First-principles data

At the MACE-MPA-0 (machine-learned potential) level, Ni3Mg4 [C2/m] shows a lowest zone-center optical phonon frequency (negative if imaginary) of 28.91 cm-1. At the PET-OMAD-S (machine-learned potential) level, Zn2Cd2Se3Te [Cm] shows a lowest zone-center optical phonon frequency (negative if imaginary) of 28.02 cm-1. According to r2SCAN+rVV10, a sheet of C [R-3m] (4 layers) has a lowest zone-center optical phonon frequency (negative if imaginary) of -30.35 cm-1. According to Stillinger-Weber (force field), Zn5SSe4 [I-4m2] has a lowest zone-center optical phonon frequency (negative if imaginary) of 61.15 cm-1. At the SevenNet-0 (machine-learned potential) level, TiHfSr2O6 [I4/m] shows a lowest zone-center optical phonon frequency (negative if imaginary) of -52.14 cm-1. At the MACE-MPA-0 (machine-learned potential) level, InScY2N4 [Cm] shows a lowest zone-center optical phonon frequency (negative if imaginary) of 108.8 cm-1. According to PET-OMat-S (machine-learned potential), NiCoFe2 [I-4m2] has a lowest zone-center optical phonon frequency (negative if imaginary) of 182.4 cm-1. According to DFT (PBEsol), Zn3SSeTe [P3m1] has a lowest zone-center optical phonon frequency (negative if imaginary) of 42.04 cm-1. At the PET-OMat-S (machine-learned potential) level, AlMo2Li3O6 [C2/m] shows a lowest zone-center optical phonon frequency (negative if imaginary) of 140.8 cm-1. At the PET-OMAD-S (machine-learned potential) level, Cu3Mg [R-3m] shows a lowest zone-center optical phonon frequency (negative if imaginary) of 82.49 cm-1. According to PET-OMat-S (machine-learned potential), CuNiCo [C2/m] has a lowest zone-center optical phonon frequency (negative if imaginary) of 105.9 cm-1. According to SevenNet-l3i5 (machine-learned potential), Ga5Sb4Bi [R3m] has a lowest zone-center optical phonon frequency (negative if imaginary) of 24.60 cm-1. According to PET-OMat-S (machine-learned potential), FeTeS [Pmn21] has a lowest zone-center optical phonon frequency (negative if imaginary) of 110.3 cm-1. At the MEAM (force field) level, Ni2FeMn [Pmmm] (remark: not the ground state) shows a lowest zone-center optical phonon frequency (negative if imaginary) of 125.1 cm-1. At the SevenNet-l3i5 (machine-learned potential) level, ZnHgSeTe [P3m1] shows a lowest zone-center optical phonon frequency (negative if imaginary) of 28.96 cm-1. At the SevenNet-0 (machine-learned potential) level, AlRbO2 [Pna21] shows a lowest zone-center optical phonon frequency (negative if imaginary) of 35.05 cm-1. At the PET-OMAD-S (machine-learned potential) level, GaAlPSb [R3m] shows a lowest zone-center optical phonon frequency (negative if imaginary) of 68.24 cm-1. According to DFT (PBE), VNbN2 [P3m1] has a lowest zone-center optical phonon frequency (negative if imaginary) of 120.4 cm-1. According to PET-OMat-S (machine-learned potential), TaTiGe2 [Amm2] (remark: doubtful) has a lowest zone-center optical phonon frequency (negative if imaginary) of 103.0 cm-1. According to MACE-MPA-0+D3(BJ) (machine-learned potential), Sn3MgO4 [Pmm2] has a lowest zone-center optical phonon frequency (negative if imaginary) of 69.09 cm-1. At the MACE-MPA-0 (machine-learned potential) level, Al6Co [C2/m] shows a lowest zone-center optical phonon frequency (negative if imaginary) of 15.71 cm-1. At the PET-MAD-S 1.6 (machine-learned potential) level, Ta3GeSi5 [C2] shows a lowest zone-center optical phonon frequency (negative if imaginary) of 119.0 cm-1. At the PET-MAD-S 1.6 (machine-learned potential) level, Ti2SiGe [C2/m] shows a lowest zone-center optical phonon frequency (negative if imaginary) of 63.50 cm-1. At the PET-OMat-S+D3(BJ) (machine-learned potential) level, Bi2Sb4Se6Te3 [C2/m] shows a lowest zone-center optical phonon frequency (negative if imaginary) of 38.87 cm-1. At the MACE-MPA-0 (machine-learned potential) level, Co3Ni [P4/mmm] shows a lowest zone-center optical phonon frequency (negative if imaginary) of 146.4 cm-1. At the PET-OMat-S (machine-learned potential) level, Co2FeSi6 [P-3m1] shows a lowest zone-center optical phonon frequency (negative if imaginary) of 100.8 cm-1. At the SevenNet-l3i5 (machine-learned potential) level, W6Ti [C2/m] shows a lowest zone-center optical phonon frequency (negative if imaginary) of 69.26 cm-1. At the MACE-MPA-0 (machine-learned potential) level, TiIrO4 [Cmmm] shows a lowest zone-center optical phonon frequency (negative if imaginary) of -174.7 cm-1. According to MACE-MPA-0 (machine-learned potential), Pt2CoRh [C2/m] has a lowest zone-center optical phonon frequency (negative if imaginary) of 96.80 cm-1. At the PET-MAD-S 1.6 (machine-learned potential) level, RuTaN [P4/nmm] shows a lowest zone-center optical phonon frequency (negative if imaginary) of 88.08 cm-1. At the MACE-MPA-0 (machine-learned potential) level, WNbGeSi3 [Amm2] shows a lowest zone-center optical phonon frequency (negative if imaginary) of 135.6 cm-1. At the DFT (PBEsol) level, PtGe4 [P4/nbm] shows a lowest zone-center optical phonon frequency (negative if imaginary) of 70.50 cm-1.